AgAlSiO4 (space group I-4) by LDA → hole mass (harmonic mean over directions) 3.748 m_e
Mg6ZrS8 (space group Fm-3m) by r2SCAN → energy of formation -1.69 eV per atom